Computed values

## TiSi3O8 (P2/m)
r2SCAN results
reciprocal of the direction-averaged inverse hole effective mass: 1.554 m_e